Q: What does MACE-MPA-0 (machine-learned potential) give for ZnCdTe2 in P3m1 ((3+3) SL)?
A: The atomic volume is 33.2 Å^3/atom.